* CsGe (I4_1/acd, tetragonal): hybrid DFT (HSE06) calculated least direct gap 1.50 eV, calculated band gap with spin-orbit coupling 1.50 eV
* AgNaF2 (R-3m, rhombohedral): DFT (r2SCAN) density 5.26 g/cm³, energy above competing phases 8 meV/atom, cohesive energy 3.47 eV/atom
* Bi5Rh4Ni (C2/c, monoclinic): r2SCAN+rVV10 density 12.30 g/cm³, energy above competing phases 33 meV/atom, cohesive energy 4.25 eV/atom, states at Fermi level 0.61 per eV per atom
* Mn13Pd7Cu (Imm2): DFT (r2SCAN) density 8.24 g/cm³, energy above competing phases 46 meV/atom, cohesive energy 3.89 eV/atom, states at Fermi level 0.57 per eV per atom
* RuNF2 (P21/c): r2SCAN+rVV10 formation energy -1.32 eV per atom
* CoLaSr2O5 (P4/nmm, tetragonal): r2SCAN+U density 6.03 g/cm³, energy above competing phases 15 meV/atom
* α-Ti: DFT (r2SCAN) net magnetic moment 0.00 μB per atom
* SnTiO2 (R-3m, rhombohedral): r2SCAN+U+rVV10 net magnetic moment 0.10 μB per atom
* Fe6LiP4 (P-6m2, hexagonal): DFT (r2SCAN) shear modulus 87 GPa, Young's modulus 211 GPa
* ordered Sc0.5Ga0.5N (Pmn2_1, orthorhombic): DFT (r2SCAN) density 5.16 g/cm³, energy above competing phases 60 meV/atom, cohesive energy 5.47 eV/atom
* Ti3InN3 (P4/nmm, tetragonal): DFT (r2SCAN) formation energy -1.57 eV per atom
* InMg5Sr (P4/nmm, tetragonal), no spin: DFT (r2SCAN) density 2.93 g/cm³, cohesive energy 1.99 eV/atom, states at Fermi level 0.387 per eV per atom
* MoHfO5 (P2_1/c, monoclinic): HSE06+D3 volume 12.0 Å³ per atom
* Ag2CdGeTe4 (I-42m): r2SCAN+rVV10 shear modulus 13 GPa, Young's modulus 37 GPa
* Sr3O2 (Fddd, orthorhombic): DFT (r2SCAN) density 4.26 g/cm³, energy above competing phases 155 meV/atom, cohesive energy 4.44 eV/atom, states at Fermi level 0.11 per eV per atom
* HgCuO2 (P2_1/c, monoclinic): DFT (r2SCAN) density 9.42 g/cm³, energy above competing phases 47 meV/atom, cohesive energy 3.05 eV/atom